Simulation summary

YRu₂ in Fd3̄m
functional: r2SCAN
plasma frequency: 3.96 eV
rms electron group velocity at E_F: 3.61 ×10⁵ m/s
figure of merit ρ_0λ: 12.7 ×10⁻¹⁶ Ω m²
spin polarization of the current: -26 %

Bi3GaSb2O11 in Pc
functional: r²SCAN shifted to the HSE06 gap + spin-orbit coupling
direct absorption onset at α = 1 μm⁻¹: 3.99 eV
calculated energy difference ΔE (absorption onset minus band gap): 0.08 eV
direct absorption onset at α = 10 μm⁻¹: 4.44 eV
α_direct at λ = 589 nm: 0.00 per μm
ideal solar cell efficiency for a 0.5 μm thick absorber with direct absorption only: 0.0 %

La₂Ni₃RuGe₄ in P4̄m2
functional: r2SCAN
electric field gradient V_zz at La: -1.72 ×10²¹ V/m²
La-site field-gradient asymmetry parameter: 0.67
absolute value of the nuclear quadrupole coupling constant of lanthanum: 8.56 MHz
highest NQR transition frequency for La: 1.75 MHz
electric field gradient V_zz at Ru: -1.72 ×10²¹ V/m²
Ru-site field-gradient asymmetry parameter: 0.00

ZrCuGa in P6₃/mmc
functional: r2SCAN
intensity reflection coefficient at 450 nm: 39 %
intensity reflection coefficient at 550 nm: 42 %
intensity reflection coefficient at 633 nm: 48 %
intensity reflection coefficient at 650 nm: 49 %

Sr₈TlIn₂ in C2/m
functional: r2SCAN
N(E_F): 0.30 per eV per atom

Sc4MgAu5 in P4/mmm
functional: r2SCAN
intensity reflection coefficient at 450 nm: 33 %
intensity reflection coefficient at 550 nm: 45 %
intensity reflection coefficient at 633 nm: 58 %
intensity reflection coefficient at 650 nm: 60 %

CaLuCuSe2S in Cmcm
functional: r2SCAN
electric field gradient V_zz at Se: 8.04 ×10²¹ V/m²
Se-site field-gradient asymmetry parameter: 0.16
electric field gradient V_zz at S: 3.85 ×10²¹ V/m²
S-site field-gradient asymmetry parameter: 0.78
absolute value of the nuclear quadrupole coupling constant of sulfur: 6.45 MHz
highest NQR transition frequency for S: 3.54 MHz

EuNiIO₆ in P312
functional: r2SCAN
unscreened Drude plasma energy: 0.29 eV
position of the lowest plasmon resonance: 0.67 eV
above-plasmon transparency window width: 0.00 eV
fraction of incident sunlight absorbed by an opaque specimen: 88 %
T_lum (film thickness 10 nm): 93 %
avg. Im ε_inter for λ from 800 to 2500 nm: 1.2

La₂Au₃ in R3̄m
functional: r2SCAN
La 5d orbital occupancy per atom: 2.1
E_F-referenced center of mass of the occupied La 5d partial DOS: -2.52 eV
La 4f orbital occupancy per atom: 0.2
E_F-referenced center of mass of the occupied La 4f partial DOS: -2.27 eV
Au 5d orbital occupancy per atom: 9.6
E_F-referenced center of mass of the occupied Au 5d partial DOS: -4.87 eV

ordered Hf₀.₅ZrTi₀.₅Cu in P4mm
functional: r2SCAN
calculated band gap E_g: 0.00 eV

Sr2EuSbO6 in P21/c
functional: r2SCAN
bulk-to-shear modulus ratio: 2.11
longitudinal acoustic velocity: 5.98 km s⁻¹
S-wave velocity V_S: 3.22 km s⁻¹
mean sound speed: 3.60 km s⁻¹
Debye temperature: 440 K
minimal lattice thermal conductivity (k_min): 1.2 W/m·K

C28H37N3O9 in P1
functional: r²SCAN+rVV10 shifted to the HSE06 gap
RI at 589 nm (vibration direction 27° from a): 1.56
n at 589 nm along the indicatrix axis 48° from the crystallographic c axis: 1.84
real part of the refractive index at 589 nm with the electric field 36° off the b axis: 1.86

SrPdAgSn₂ in I4̄m2
functional: r2SCAN
lightness in the CIE L*a*b* color space: 70
a*: 10
colour coordinate b*: -7
chroma C*: 12

Sc6MnZn5 in Immm
functional: r2SCAN
G: 44.0 GPa
tensile modulus: 111 GPa
lateral contraction ratio ν: 0.26
D_calc: 4.82 g/cm^3
bulk modulus (K): 77.3 GPa
A^U: 1.6

La₃MgSn₁₂ in P4/mmm
functional: r2SCAN
La 5d orbital occupancy per atom: 2.4
E_F-referenced center of mass of the occupied La 5d partial DOS: -2.91 eV
La 4f orbital occupancy per atom: 0.2
E_F-referenced center of mass of the occupied La 4f partial DOS: -1.25 eV
Sn 5s orbital occupancy per atom: 1.6
E_F-referenced center of mass of the occupied Sn 5s partial DOS: -6.99 eV

PdCu₅Ga₂ in Pbam
functional: r2SCAN
average volume per atom: 12.6 Å3/atom